DFT results

At the v2-sregTM level, Hf5MoCo4 (P4/mmm, No. 123) (under +3% shear between [100] and [001]) shows a net moment of 0.33 μB/atom.
According to MACE-MPA-0 (machine-learned potential), TiFeO3 (R-3c, No. 167) (remark: not the ground state; doubtful: it relaxed to a cell whose proportions differ from the given one's by over 8%) has a lowest optical phonon at the zone centre (negative if imaginary) of -319.4 cm⁻¹.
At the r2SCAN level, BaFe2As4O14 (C2/c, No. 15) (remark: not the ground state) shows a net moment of 0.48 μB/atom.
According to WC, MnFePtNi (P4mm, No. 99) (remark: not the ground state; doubtful: it includes the strain energy of another functional's geometry) has an energy of formation of -0.04 eV/atom.
At the LAK level, Ba2SnSeS6 (Pmn2_1, No. 31) (remark: doubtful: it includes the strain energy of another functional's geometry) shows an energy of formation of -1.06 eV/atom.
According to SG4, CuLi2IrH6 (P-3m1, No. 164) has an elastic constant C13 of 0.59 GPa, an elastic constant C33 of 230.2 GPa, an elastic constant C44 of 1.57 GPa and a Poisson's ratio (Hill average) of 0.316.
According to MACE-MPA-0 (machine-learned potential), Sc3CoIn (P6_3/mmc, No. 194) has a volume of 20.9 Å³/atom.
According to PBEsol, ZnGa2Po4 (Fmm2, No. 42) has an energy relative to the I-4 order of 4.088 meV/atom.